First-principles data

Q: What does RPBE//rev-vdW-DF2 give for CH$_{2}$CH$_{2}$I on O/Ru(0001) at an O precoverage of 9.8 atoms/nm² (1.02 nm² cell) (remark: the same calculation in rev-vdW-DF2 missed its lab check on clean surfaces)?
A: The energy of formation from CH$_{4}$(g), HI(g) and H$_{2}$(g) is 2.54 eV.

Q: What does HISS give for extra C atom at an interstitial site near the amorphous HfO$_{2}$/amorphous InGaZn$_{4}$O$_{7}$ interface (4.5 Å into the amorphous InGaZn4O7 from interface 2, bonded to 3 O at charge +4, bonded to 1 Ga + 2 O at charge +2, Fermi level at the VBM of amorphous InGaZn4O7, against graphite) (remark: one site in one model; not converged with the cell's size; not checked against measurements)?
A: The defect formation energy in charge state +4 is -10.34 eV and the defect formation energy in charge state +2 is -4.77 eV.

Task: estimate the r²SCAN+rVV10//rev-vdW-DF2 result for atomic H on the (110) facet of CoAl terminated by both Al and Co, precovered with 6.6 Al(CH$_{3}$) per square nanometre (0.91 nm² cell) (remark: the same calculation in rev-vdW-DF2 missed its lab check on clean surfaces; the slab's lower magnetic state isn't used).
Answer: ΔE$_{f}$ (vs. H$_{2}$(g)) -0.61 eV and ΔE$_{ads}$ relative to the clean surface (positive = weaker adsorption) 0.24 eV

Q: What does r²SCAN+rVV10//rev-vdW-DF2 give for Al(N(CH3)2)2Cp adsorbed on Al-terminated NiAl(100) (remark: the same calculation in rev-vdW-DF2 missed its lab check; an adsorbate's ring lies on the surface, and has nearly left its metal)?
A: The energy of formation from gaseous Al(N(CH$_{3}$)$_{2}$)2Cp is -4.56 eV and the energy of formation from Al(s), CH$_{4}$(g), NH$_{3}$(g) and H$_{2}$(g) is 5.89 eV.

Task: estimate the r²SCAN+rVV10 result for interstitial H near the interface of amorphous Al2O3 on monolayer MoS2 (0.3 Å into the monolayer MoS2 from interface 2, bonded to 1 O at charge +1, bonded to 1 S at charge -1, Fermi level at the VBM of monolayer MoS2, against H2 molecules) (remark: one site in one model; includes a wider rearrangement of the stack; its depth differs with its charge; not checked against measurements).
Answer: defect formation energy in charge state +1 -3.32 eV

Task: estimate the optB88-vdW//rev-vdW-DF2 result for SiHCl$_{2}$/Si-covered δ-Ni$_{2}$Si(100) (b < a < c, Ni-terminated, 13.4 Si/nm²) (1.05 nm² cell) (remark: the same calculation in rev-vdW-DF2 missed its lab check on clean surfaces; the surface itself rearranges).
Answer: energy of formation from HCl(g), SiH$_{4}$(g) and H$_{2}$(g) -2.75 eV and ΔE$_{ads}$ relative to the clean surface (positive = weaker adsorption) 0.48 eV

Task: estimate the optB88-vdW//rev-vdW-DF2 result for HfCp(NH)Cl3 adsorbed on Hf/N-terminated HfN(100) (remark: the same calculation in rev-vdW-DF2 missed its lab check).
Answer: formation energy E$_{f}$ with respect to solid hafnium and gaseous CH$_{4}$, HCl, NH$_{3}$ and H$_{2}$ -5.23 eV

Task: estimate the HSE06 result for Si replacing Ga near the interface of SiO$_{2}$ on the polar GaN surfaces (3.3 Å into the GaN from interface 1, the Ga face, (0001), of GaN against SiO2, at a site bonded to 4 N, Fermi level at the VBM of GaN, against Si and α-Ga) (remark: one site in one model; a hybrid's energy for a metal is a doubtful reference; not checked against measurements).
Answer: defect formation energy in charge state +1 -3.15 eV, defect formation energy in charge state 0 -0.20 eV and defect formation energy in charge state -1 3.40 eV

Q: What does HSE06 give for self-trapped holes (a peroxide at charge +2) in amorphous Ga-Zn oxide (Ga:Zn = 1:2) (on atoms within a few Å of an O site at the top of the valence band, originally bonded to Zn at 1.94 Å, Zn at 1.95 Å, Zn at 1.99 Å, Zn at 2.04 Å, Fermi level at the conduction band minimum, against the perfect film) (remark: a learned potential made the glass; not checked against measurements, and a related check on crystals missed; one site in one model)?
A: The formation energy in charge state +2 is 4.72 eV.

Q: What does HISS give for H_i near Al$_{2}$O$_{3}$/As-terminated GaAs(001) (1.0 Å into the GaAs from interface 2, the lower As-terminated (001) face of GaAs against Al2O3, bonded to 1 As at charge +1, bonded to 1 As at charge -1, Fermi level at the VBM of GaAs, against H2 molecules) (remark: one site in one model; not checked against measurements)?
A: The defect formation energy in charge state +1 is -0.97 eV, the defect formation energy in charge state 0 is 0.34 eV and the defect formation energy in charge state -1 is 1.16 eV.

Q: What does r²SCAN+rVV10//rev-vdW-DF2 give for SiH$_{3}$SiHSiH$_{3}$_ad on the Si-terminated (112) facet of tetragonal WSi$_{2}$ in the presence of 14.5 preadsorbed silicon atoms per nm² (1.24 nm² cell) (remark: the same calculation in rev-vdW-DF2 missed its lab check on clean surfaces; an adsorbed state may be short-lived; the search may have missed a lower arrangement of the layer)?
A: The E$_{form}$ using SiH$_{4}$ gas and H$_{2}$ gas as references is -1.24 eV and the ΔE$_{ads}$ relative to the clean surface (positive = weaker adsorption) is -0.09 eV.

Q: What does optB88-vdW//rev-vdW-DF2 give for the Rh adatom on P/Rh(111) at a precoverage of 6.0 P per nm² (1.01 nm² cell) (remark: the same calculation in rev-vdW-DF2 missed its lab check on clean surfaces; the surface itself rearranges)?
A: The formation energy relative to the Rh bulk phase is 0.19 eV and the ΔE$_{ads}$ relative to the clean surface (positive = weaker adsorption) is -1.28 eV.

Q: What does RPBE//rev-vdW-DF2 give for CHCHCHCC adsorbed on Ir(100) (remark: the same calculation in rev-vdW-DF2 missed its lab check)?
A: The E$_{form}$ using CH$_{4}$ gas and H$_{2}$ gas as references is 5.85 eV.

Q: What does r2SCAN give for interstitial-type O defect near the interface of an orthorhombic Hf$_{0.5}$Zr$_{0.5}$O$_{2}$(100) layer on non-crystalline Al$_{2}$O$_{3}$ (0.6 Å into the orthorhombic Hf0.5Zr0.5O2 from interface 1, bonded to 1 Hf + 1 O + 1 Zr at charge 0, bonded to 2 Al + 1 Hf + 1 Zr at charge -2, Fermi level at the VBM of orthorhombic Hf0.5Zr0.5O2, against O2 molecules) (remark: one site in one model; the defect moves or rebonds away from this site; its depth differs with its charge; not checked against measurements)?
A: The defect formation energy in charge state -2 is 4.29 eV.

Q: What does HISS give for a vacant Si site near the interface of SiO$_{2}$ on 4H-SiC(1$\bar{1}$00) (1.1 Å into the 4H-SiC from interface 2, at a site bonded to 3 C + 1 O, Fermi level at the VBM of 4H-SiC, against Si) (remark: one site in one model; the defect moves or rebonds away from this site; not checked against measurements)?
A: The defect formation energy in charge state +2 is 4.61 eV, the defect formation energy in charge state +1 is 6.16 eV and the defect formation energy in charge state 0 is 8.25 eV.

Task: estimate the rev-vdW-DF2 result for cyclo[C(CH$_{2}$)CCCHCH] adsorbed on Al-terminated D0₂₃-ZrAl$_{3}$(110) (remark: this method missed its lab check).
Answer: E$_{form}$ using CH$_{4}$ gas and H$_{2}$ gas as references 6.55 eV

Q: What does r2SCAN give for V_P close to the coherent In$_{0.5}$Ga$_{0.5}$P/GaAs(001) heterointerface, In$_{0.5}$Ga$_{0.5}$P strained to GaAs (6.3 Å into the In0.5Ga0.5P from interface 1, at a site bonded to 2 Ga + 2 In, Fermi level at the VBM of GaAs, against black P) (remark: one site in one model; not checked against measurements)?
A: The defect formation energy in charge state +1 is 2.31 eV, the defect formation energy in charge state 0 is 2.88 eV, the defect formation energy in charge state -1 is 3.48 eV and the defect formation energy in charge state -2 is 4.51 eV.

Task: estimate the r2SCAN result for amorphous Ga$_{2}$O$_{3}$ containing an O_i defect (at a site where it rests at charge 0 as a peroxide ion, with O bonded to Ga at 1.95 Å, Ga at 1.97 Å, and O bonded to Ga at 1.91 Å, Ga at 2.03 Å, Fermi level at the conduction band minimum, against ½O2) (remark: a learned potential made the glass; not checked against measurements, and a related check on crystals missed; one site in one model; includes a lasting rearrangement of the glass).
Answer: formation energy in charge state -2 -2.12 eV

Task: estimate the HSE06 result for near-interface Y_Hf in an a-HfO$_{2}$/a-SiO$_{2}$ stack (0.1 Å into the amorphous HfO2 from interface 2, at a site bonded to 7 O, Fermi level at the VBM of amorphous HfO2, against hcp Y and hcp Hf) (remark: one site in one model; a hybrid's energy for a metal is a doubtful reference; not checked against measurements).
Answer: defect formation energy in charge state -1 2.80 eV

Q: What does rev-vdW-DF2 give for atomic Ru adsorbed on Ru/Si-terminated CsCl-type RuSi(110) precovered with 14.4 Ru per nm² (0.97 nm² cell) (remark: this method missed its lab check on clean surfaces; the surface itself rearranges; the program warned about an electronic state)?
A: The formation energy relative to the Ru bulk phase is -0.20 eV and the ΔE$_{ads}$ relative to the clean surface (positive = weaker adsorption) is -2.06 eV.

Task: estimate the r2SCAN result for interstitial Cl in a-InGaZnO$_{4}$ cooled at a rate of 3 K ps⁻¹ (mean over sites, Fermi level at the conduction band minimum, against ½Cl2) (remark: a learned potential made the glass; not checked against measurements).
Answer: formation energy in charge state -1 -0.81 eV

Q: What does HISS give for V_Ga close to the coherent Al$_{0.25}$Ga$_{0.75}$N/GaN(0001) heterointerface, Al$_{0.25}$Ga$_{0.75}$N strained to GaN (3.5 Å into the Al0.25Ga0.75N from interface 2, the N face, (000-1), of GaN against Al0.25Ga0.75N, at a site bonded to 4 N, Fermi level at the VBM of GaN, against α-Ga) (remark: one site in one model; the defect moves or rebonds away from this site; includes a wider rearrangement of the stack; a hybrid's energy for a metal is a doubtful reference; not checked against measurements)?
A: The defect formation energy in charge state +4 is 4.86 eV, the defect formation energy in charge state +3 is 5.30 eV and the defect formation energy in charge state +2 is 6.57 eV.

Task: estimate the RPBE//rev-vdW-DF2 result for CHNCH on Pt(111) (remark: the same calculation in rev-vdW-DF2 missed its lab check).
Answer: energy of formation from CH$_{4}$(g), NH$_{3}$(g) and H$_{2}$(g) 3.98 eV

Q: What does rev-vdW-DF2 give for C$_{2}$H$_{5}$ adsorbed on the (110) face of molybdenum with an existing adlayer of 2.3 acac/nm² (1.75 nm² cell, acac: acetylacetonate) (remark: this method missed its lab check on clean surfaces; the layer has a lower arrangement that the search missed)?
A: The E$_{form}$ using CH$_{4}$ gas and H$_{2}$ gas as references is 0.67 eV.